Simulation summary

According to rev-vdW-DF2, the reaction Si(CH3)(N(C(CH3)(NCH3))(CH3))* → Me-amd* + SiCH3* on Co(0001) (Me-amd: N,N'-dimethylacetamidinate) (remark: this method missed its lab check) has a transition-state energy relative to the adsorbed reactant of 0.19 eV.

According to RPBE//rev-vdW-DF2, SiH4* dissociation into SiH3* and H* on the Si-terminated (112) surface of tetragonal MoSi2 with 9.7 preadsorbed F atoms per nm² (surface cell area 1.24 nm²) (remark: the surface itself rearranges; the barrier may be too high, as the path starts above the reactants' lowest state; the layer rearranges into a higher form than its reference, and a lower one may exist; may include a further rebuilding of the surface; the reactant is unbound in this method, so this means little) has a transition-state energy relative to the adsorbed reactant of 1.35 eV.

According to RPBE//rev-vdW-DF2, the dissociation of adsorbed HfH(NH2)Cl2 into adsorbed HfH(NH2)Cl and Cl on the Hf/N-terminated HfN(100) surface has a transition-state energy relative to the adsorbed reactant of 0.88 eV.

According to optB88-vdW//rev-vdW-DF2, the reaction Ir(EtCp)(CO)2* → Ir(CO)2* + (EtCp)* on Ir(111) (remark: the same calculation in rev-vdW-DF2 missed its lab check; an adsorbate's ring lies on the surface, and has nearly left its metal) has a transition-state energy relative to the adsorbed reactant of 0.43 eV.

According to r2SCAN+rVV10//rev-vdW-DF2, cyclo[C(CH3)CH2CH2CH2CH](ads) → cyclo[C(CH3)CH2CH2CHCH](ads) + H(ads) on Al-terminated ZrAl3(110) (D0_23 structure) (remark: the same calculation in rev-vdW-DF2 missed its lab check) has a transition-state energy relative to the adsorbed reactant of 1.03 eV and a transition-state energy referenced to the vapor-phase reactant of 0.18 eV.

At the optB88-vdW//rev-vdW-DF2 level, the dissociation of adsorbed SiF2CH3 into adsorbed SiFCH3 and F on the Co/Si-terminated CoSi2(110) surface (remark: the same calculation in rev-vdW-DF2 missed its lab check) shows a transition-state energy relative to the adsorbed reactant of 0.46 eV.

At the optB88-vdW//rev-vdW-DF2 level, the elementary step CH2CCHNH* → CH2CCHN* + H* on the Al/Cu-terminated θ-CuAl2(101) surface (remark: the same calculation in rev-vdW-DF2 missed its lab check) shows a transition-state energy relative to the adsorbed reactant of 1.93 eV.

According to optB88-vdW//rev-vdW-DF2, SiCl4* ⟶ SiCl3* + Cl* on a 5.1 nm⁻² F-precovered, Si-terminated PtSi(011) surface (b < a < c) (surface cell area 1.58 nm²) (remark: the same calculation in rev-vdW-DF2 missed its lab check on clean surfaces' barriers; the surface itself rearranges; the layer rearranges into a higher form than its reference, and a lower one may exist) has a transition-state energy relative to the adsorbed reactant of 1.88 eV, a transition-state energy referenced to the vapor-phase reactant of 1.38 eV and a coverage-induced shift of the transition-state energy from its clean-surface value, both relative to the gas phase of 1.34 eV.

According to r2SCAN+rVV10//rev-vdW-DF2, the reaction Rh(acac)3* → Rh(acac)2* + acac* on Rh(111) predosed with 3.2 C2H5 per nm² (1.57 nm² cell, acac: acetylacetonate) (remark: the same calculation in rev-vdW-DF2 missed its lab check on clean surfaces' barriers; the energy of spin polarization is rev-vdW-DF2's; DFT didn't follow the whole path; the slab's lower magnetic state isn't used) has a transition-state energy relative to the adsorbed reactant of 1.65 eV.

At the r2SCAN+rVV10//rev-vdW-DF2 level, the reaction cyclo[CH2CH2CH2CHCHCH]* → chd* + H* on Si/Ti-terminated C54-TiSi2(131) (axes a < b < c) (chd: 1,3-cyclohexadiene) (remark: the same calculation in rev-vdW-DF2 missed its lab check) shows a transition-state energy relative to the adsorbed reactant of 0.40 eV.

At the rev-vdW-DF2 level, Cl loss from adsorbed Al(CH3)2Cl to give Al(CH3)2* and Cl* on the Al/Ni termination of NiAl(110) in the presence of preadsorbed Ni (22.4 atoms nm⁻²) (surface cell area 0.94 nm²) (remark: this method missed its lab check on clean surfaces' barriers; the surface itself rearranges; the program warned about an electronic state; the layer rearranges into a higher form than its reference, and a lower one may exist) shows a transition-state energy relative to the adsorbed reactant of 0.39 eV.

At the r2SCAN+rVV10//rev-vdW-DF2 level, the reaction CH2CCHC* → CHCCHC* + H* on Si-terminated HfSi(210) (axes b < c < a) (remark: the same calculation in rev-vdW-DF2 missed its lab check) shows a transition-state energy relative to the adsorbed reactant of 1.47 eV.